Simulation summary

| crystal | symmetry | system | theory | remark | result |
|---|---|---|---|---|---|
| a-InGaZnO (In:Ga:Zn = 1:1:2) | - | O atom (neighbours Ga at 1.91 Å (which has 4 O), Zn at 2.00 Å (4 O), In at 2.20 Å (6 O), In at 2.30 Å (4 O); 3.32 Å from the defect) at an O vacancy holding one H (charge 0; as H on metal; the missing O was bonded to 2 In and 2 Zn; nearest metals In at 1.9 Å, Zn at 2.0 Å, Zn at 2.2 Å, In at 2.7 Å and Zn at 3.5 Å) | r²SCAN | a learned potential made the glass; this form is never the stable one in HSE06 | local s spin magnetization inside the PAW sphere 0.005 electrons; p-orbital spin population in the atom's PAW sphere 0.039 electrons |
| wurtzite AlN | P63mc | vacancy of Al, charge -2, spin 1/2, about Cs symmetry, nucleus: Al with 4 N at 1.87 to 1.90 Å, 1.87 Å from the atom with the most spin, mean of 2 alike | HSE | the isotropic part lacks core polarization | ²⁷Al Fermi contact coupling A$_{iso}$ -29.3 MHz; ²⁷Al anisotropic hyperfine constant b (A∥ = a + 2b) 1.19 MHz |